According to PBE, ordered Cd0.5Zn0.5Te (space group P-4m2) (biaxially strained by +2.4% in the (110) plane) has a hole effective mass (harmonic mean over directions) of 0.156 mₑ, a strain-induced change in total energy of 4.864 meV/atom and a direction-averaged in-plane stress σip (positive for tension) of 0.985 GPa.

According to LDA, a two-dimensional crystal of ordered GeS0.25Se0.25Te0.5 (biaxial strain ε∥ = +2%) has a hole effective mass (harmonic mean over directions) of 0.144 mₑ, a strain-induced change in total energy of 7.127 meV/atom and an avg. in-plane σ2D (tension > 0) of 2.743 N/m.

At the WC level, CsInO2 (space group P6_3/mmc) (at 8 gigapascals) shows a hole effective mass (harmonic mean over directions) of 0.911 mₑ.

At the PBEsol+D3(BJ) level, In2SeS (space group P-3m1) (+1% biaxial strain in the (0001) plane) shows a hole effective mass (harmonic mean over directions) of 0.129 mₑ, a strain-induced change in total energy of 1.644 meV/atom and a direction-averaged in-plane stress σip (positive for tension) of 0.798 GPa.